| Formula | Symmetry | System | Method | Remark | Mg 2p core-level shift relative to the perfect crystal [eV] |
|---|---|---|---|---|---|
| magnesia | Fm-3m | Al atom occupying a Mg lattice site next to a H interstitial, charge 0, atom: Mg with 1 H at 1.72 Å and 6 O at 2.04 to 2.60 Å, 1.7 Å from the defect | PBEsol ΔSCF on r2SCAN geometries | such values missed their lab check, which had only other elements; the frozen core may make Mg's shifts 10 to 20% too large | -0.18 |